| compound | system | theory | remark | quadrupole coupling C_Q of ⁶⁷Zn [MHz] | field-gradient asymmetry η |
|---|---|---|---|---|---|
| amorphous InGaZnO4 (cooled at 270 K/ps) | Zn atom (neighbours O at 1.91, 1.99 and 2.03 Å; H at 1.69 Å; nearest metal In at 3.05 Å; 1.69 Å from the defect) at an O vacancy holding two H (charge +2; as one H on metal and a hydroxyl; the missing O was bonded to 1 In, 1 Ga and 2 Zn; nearest metals Ga at 1.8 Å, Zn at 2.1 Å, In at 2.3 Å, Zn at 2.5 Å and Zn at 3.3 Å) | HSE06 on r2SCAN geometries | such values missed their lab check; a learned potential made the glass | -21.0 | 0.59 |
| amorphous In-Ga-Zn-O (In:Ga:Zn = 3:1:2) | Zn atom (neighbours O at 1.95, 1.99, 2.00, 2.07 and 2.46 Å; nearest metal Ga at 2.94 Å; 2.47 Å from the defect) at interstitial H (charge +1; as a hydroxyl; nearest metals Zn at 2.5 Å, Ga at 2.5 Å, In at 2.6 Å, In at 2.8 Å and In at 2.9 Å) | LAK on r2SCAN geometries | such values missed their lab check; a learned potential made the glass | 28.0 | 0.46 |